Calculated properties

Compound  Space group  Case  Functional  Result
Zr2WO4(PO4)2  Pbcn  N on O's site, site 8d at 0.07 0.35 0.87  r²SCAN with HSE06 band edges  emission bandwidth at 300 K for electron capture by a center of charge 0 0.77 eV
AgCuInGaTe₄  I4̄  tin-for-indium substitution  r²SCAN+rVV10 with HSE06 band edges  photoluminescence linewidth at 300 K for recombination of a valence-band hole with the defect in charge state 0 0.21 eV